Crystal & Space group & System & Theory & Vacuum work function [eV] \\
\hline
NbNi₂Al₅(100) surface & I4/mmm, No. 139 & 9.8 Å film & hybrid DFT (HSE06) & 4.50 \\
TaWMo₂P₄(112̄0) surface & P3m1, No. 156 & 6.4 Å film & DFT (r2SCAN) & 4.47 \\
TaW₄Mo(112̄0) surface & P3̄m1, No. 164 & 11.2 Å film & r²SCAN+D3(BJ)-ATM+SOC & 4.78 \\
Y₃C & - & thin film exposing the (112̄0) face, about 7 Å thick, with Lu for the outermost Y & hybrid DFT (HSE06) & 2.86 \\